DFT results

With PET-OMat-S (machine-learned potential), we obtain for Ti2Ru4NiAl3 intermetallic (P4mm, no. 99) an E_f of -0.70 eV/atom. With r2SCAN, we obtain for ordered PtSi0.5Ge1.5 (P3m1, no. 156) (in the Sn2SiGe3 lattice) (remark: doubtful: a control may not isolate what it is meant to, or may not be quite as described) an average nearest-neighbor distance of 2.453 Å and an avg. NN distance at the Pt site (4 neighbors) of 2.496 Å.